First-principles data

## reaction Cu(Me-amd)* → Cu* + Me-amd* on Al-terminated θ-CuAl2(001) precovered with 6.2 C2H5 per nm², 1.46 nm² cell, Me-amd: N,N'-dimethylacetamidinate
rev-vdW-DF2 results
remark: the layer has a lower arrangement that the search missed; the barrier may be far too high, as the path may not begin at the reactant's lowest pose; the saddle has no imaginary mode on a rigid slab; the surface itself rearranges
d(Cu–N) at the transition state for the bond being cleaved: 2.49 Å
net adsorbate charge at the transition state from Bader analysis: -1.86 e
change in forward activation energy on including zero-point energy: 0.02 eV

## AlN [F-43m], Ge on N's site at the intrinsic stacking fault on (111), charge -1, relative to its site in the bulk on the polar fault's lower-energy side
HSE06 on r2SCAN geometries (VASP) results
remark: not checked against measurements; uncertain by about 0.02 eV from the potential step across the fault
segregation energy E_seg (negative if favourable) in locally hexagonal stacking, 0.3 Å from the fault centre on the anion-face side: 0.526 eV
site energy at 2.2 Å from the fault center toward the cation face (hexagonal stacking): 0.636 eV
E_site (cubic stacking, 2.8 Å from the fault midplane toward the anion face): 0.094 eV

## diamond(001)-2×1, clean, neutral N atom on C's site, 1.01 nm² cell
r2SCAN+rVV10 results
remark: a carrier lies partly on the slab's underside; the reference's carrier lies at the surface, so it depends on that one's depth
Bader charge of the N atom in the top atomic layer: -0.88 e
sixth-layer N Bader charge: -0.89 e

## trinickel silicide [Pm-3m, no. 221], one added atom of silicon, having taken the site of one Ni, which it pushed off
r2SCAN + defect scattering theory results
remark: not checked against measurements; less reliable, as a host atom has left its site
dρ_0/dc (c → 0): 111 μΩ cm per at.%